Simulation summary

| Formula | System | Theory | Remark | Minimum energy thermochemically required for the reaction at 0 K [eV] |
|---|---|---|---|---|
| gas-phase dissociative ionization e⁻ + PH(iPr) → P(iPr) + H⁺ + 2 e⁻ | - | PBE0-D3(BJ)//ωB97X-D3(BJ) | not checked against measurements | 16.78 |
| the gas-phase ion-pair formation e⁻ + Ru(PhEt)(chd) → Ru(PhEt)⁻ + chd⁺ + e⁻ | PhEt: ethylbenzene, chd: 1,3-cyclohexadiene | ωB97M-V//ωB97X-D3(BJ) | not checked against measurements | 11.13 |
| gas-phase electron-impact dissociative ionization TiF3(NH3) + e⁻ → NH3⁺ + TiF3 + 2e⁻ | - | PBE0-D3(BJ)//ωB97X-D3(BJ) | not checked against measurements | 11.00 |
| gas-phase dissociative ionization e⁻ + BCl3(SMe2) → BCl2(SMe2)⁺ + Cl + 2 e⁻ | - | B2GP-PLYP-D3(BJ)//ωB97X-D3(BJ) | not checked against measurements | 10.20 |